Calculated properties

[r2SCAN+rVV10 with HSE06 band edges] Sb(0001)/Ta₃N₅(110) (pseudobrookite type) interface: Schottky barrier height for electrons = 0.74 eV
[HSE06 + SOC] In₀.₅Ga₀.₅As₀.₁₈₇₅Sb₀.₈₁₂₅/InAs heterojunction, coherently strained to (001)-oriented InAs: E_c(InAs) - E_c(In₀.₅Ga₀.₅As₀.₁₈₇₅Sb₀.₈₁₂₅) = -0.594 eV, E_v(In₀.₅Ga₀.₅As₀.₁₈₇₅Sb₀.₈₁₂₅) - E_v(InAs) = 0.647 eV, calculated energy gap of In₀.₅Ga₀.₅As₀.₁₈₇₅Sb₀.₈₁₂₅ = 0.247 eV, calculated energy gap of InAs = 0.300 eV
[r2SCAN+rVV10 with HSE06 band edges] Fddd Sc₂Te₃(001) covered by Fm3̄m Co₂FeGa(110) (remark: this method failed a lab check: a barrier's change between two metals on one substrate): Schottky barrier height for electrons = 0.10 eV, Schottky barrier height for holes = 0.22 eV
[r2SCAN+rVV10] 1L GaS supported on PtTe: work of adhesion W_adh for rigid separation = 0.259 J/m^2, interlayer distance = 3.505 Å, WF of the contact = 4.779 eV, vacuum level shift on adding the 2D layer = -0.072 eV
[r2SCAN with HSE06 band edges] LaSi₂ deposited on H-terminated diamond(111) (remark: this method failed its lab check): Schottky barrier height for electrons = 2.40 eV, Schottky barrier height for holes = 2.90 eV
[HSE06] Te in place of Si at the interface of NiSi(010) on Si(001), 1.69×10¹⁴ per cm² (remark: a nearly equal site gives another shift; this method puts another site lower; a lone dopant may differ; an idealized interface; the same calculation in r2SCAN failed its lab check): energy of segregation from the silicon interior to the interface = -1.16 eV, segregation energy E_seg from the NiSi interior = -1.27 eV, ΔE for impurity transfer (bulk Si → bulk NiSi) = 0.11 eV, n-type SBH modulation by the interfacial dopant, relative to the undoped contact = -0.31 eV
[r2SCAN with HSE06 band edges] YS deposited on ZnO(101̄0) (remark: this method failed its lab check): Schottky barrier height for electrons = -0.26 eV, Schottky barrier height for holes = 2.75 eV
[r2SCAN+rVV10] Bi(0001)/GaN(101̄0) (wurtzite type) interface (remark: this method failed its lab check): work of separation (WoS) = 0.58 J/m^2, adhesion energy W_ad (capped at twice the metal's surface energy) = 0.58 J/m^2